DFT (r2SCAN) gives TaMnPd6 (P4/mmm) an elastic shear modulus of 85.6 GPa, an E of 223 GPa, a Poisson's coefficient ν of 0.30, a mass density of 12.1 g/cc, a bulk modulus −V(∂P/∂V) of 187 GPa and a universal elastic anisotropy (A$_U$) of 0.47.
DFT (r2SCAN) gives RhAu5Zn8 (I-4) a Rh–Zn nearest-neighbor distance of 2.55 Å and an Au–Zn nearest-neighbor distance of 2.62 Å.
r²SCAN+rVV10 gives In$_3$S$_6$Sn (P2$_1$/m, No. 11) (remark: elastically unstable) an elastic stiffness constant C$_{11}$ of 87.0 GPa, an elastic stiffness constant C$_{12}$ of 33.4 GPa, an elastic stiffness constant C$_{13}$ of 39.9 GPa, an elastic stiffness constant C$_{22}$ of 135 GPa, an elastic stiffness constant C$_{23}$ of 39.8 GPa and an elastic stiffness constant C$_{33}$ of 73.4 GPa.
DFT (r2SCAN) predicts that FeH$_6$Mg$_2$ (Fm$\bar{3}$m, No. 225) has a mean Bader effective charge Q$_B$ of Mg of 1.70 e, a mean Bader effective charge Q$_B$ of Fe of 0.04 e and a mean Bader effective charge Q$_B$ of H of -0.57 e.
DFT (r2SCAN) gives AuInMgPt (F$\bar{4}$3m, No. 216) a DOS at E$_F$ of 0.28 per eV per atom.
DFT (r2SCAN) predicts that La$_6$Mg$_5$Y (Cmmm, No. 65) has a La-5d N(E$_F$) per eV per La atom of 1.45, a La-4f N(E$_F$) per eV per La atom of 0.12 and an Y-4d N(E$_F$) per eV per Y atom of 1.02.
DFT (r2SCAN) gives Ba4AuZn2 (Cmcm) a V/N of 42.9 Å³ per atom.
DFT (r2SCAN) predicts that MgIr2Ga2 (P4/mbm) has a DOS at E$_F$ of 0.22 per eV per atom.
r²SCAN+U predicts that KMo$_3$O$_{14}$P$_2$ (P2$_1$/m, No. 11) has a μ$_{0M}$ of 0.042 T.
r²SCAN+rVV10 gives C28H14I2N4S12 (P-1) a μ$_{0M}$ of 0.027 T.
DFT (r2SCAN) gives Al$_2$Fe$_3$Si (P$\bar{3}$m1, No. 164) an ε$_2$^inter(0.5 eV) of 51, an ε$_2$^inter(0.75 eV) of 32, an ε$_2$^inter(1 eV) of 20, an ε$_2$^inter(1.25 eV) of 18, an ε$_2$^inter(1.5 eV) of 17 and an ε$_2$^inter(2 eV) of 16.
r²SCAN+rVV10 shifted to the HSE06 gap predicts that C$_{18}$H$_8$F$_6$N$_2$ (P2$_1$/c, No. 14) has a real part of the refractive index for E ∥ b at 589 nm of 1.79, a refractive index at 589 nm in a direction 15° from the a axis of 1.81 and a refractive index at 589 nm at 42° to the c axis of 2.13.
DFT (r2SCAN) gives Sc$_5$Ta (Amm2, No. 38) an average atomic basin volume of scandium from Bader analysis of 18.1 Å3 and an average atomic basin volume of tantalum from Bader analysis of 41.7 Å3.
r²SCAN+rVV10 predicts that GeORbSe$_2$Tl (C2/m, No. 12) has an average atomic basin volume of rubidium from Bader analysis of 28.7 Å3, an average atomic basin volume of thallium from Bader analysis of 31.7 Å3, an average atomic basin volume of germanium from Bader analysis of 12.4 Å3, an average atomic basin volume of oxygen from Bader analysis of 17.3 Å3 and an average atomic basin volume of selenium from Bader analysis of 38.0 Å3.
r²SCAN+rVV10 gives C$_{11}$H$_{15}$NO$_7$S$_2$V (P$\bar{1}$, No. 2) a V/N of 9.9 Å³ per atom.
DFT (r2SCAN) gives AsHoPt (P6$_3$/mmc, No. 194) (remark: 4f levels left out) a calculated E$_{gap}$ of 0.00 eV.